DFT results

## gas-phase reaction Ru(EtCp)Me(CO)2 + NH3 → RuMe(NH2)(CO)2 + EtCpH
transition-state theory on CCSD(T)//PBE0-D3(BJ) results
remark: not checked against measurements; the saddle lies below the separated products; the barrier from the reactants' complex may be much higher
lg(k′/s⁻¹) at 200 °C and 100 Pa coreactant partial pressure, pseudo-first-order: -16.6
lg(k′/s⁻¹) at 300 °C and 100 Pa coreactant partial pressure, pseudo-first-order: -13.4
lg(k′/s⁻¹) at 400 °C and 100 Pa coreactant partial pressure, pseudo-first-order: -11.1

## the gas-phase reaction La(iPr-amd)3 + H2O → La(OH)(iPr-amd)2 + HiPr-amd, iPr-amd: N,N'-diisopropylacetamidinato
transition-state theory on ωB97M(2)//PBE0-D3(BJ) results
remark: not checked against measurements; the saddle lies below the separated products; the reactants first form a complex; the barrier from the reactants' complex may be much higher
lg(k′/s⁻¹) at 300 °C and 100 Pa coreactant partial pressure, pseudo-first-order: 6.7
lg(k′/s⁻¹) at 400 °C and 100 Pa coreactant partial pressure, pseudo-first-order: 5.9